Simulation summary

| Formula | Space group | Method | Result |
|---|---|---|---|
| Ca1 Cl6 K1 V1 | P3̄1c | r2SCAN+U+rVV10 | mean net atomic charge of K from Bader analysis 0.87 e; mean net atomic charge of Ca from Bader analysis 1.60 e; mean net atomic charge of V from Bader analysis 1.80 e; mean net atomic charge of Cl from Bader analysis -0.71 e |
| Cu1 K2 S4 Ta1 | Fddd | r2SCAN+rVV10 | mean net atomic charge of K from Bader analysis 0.84 e; mean net atomic charge of Cu from Bader analysis 0.45 e; mean net atomic charge of Ta from Bader analysis 1.96 e; mean net atomic charge of S from Bader analysis -1.03 e |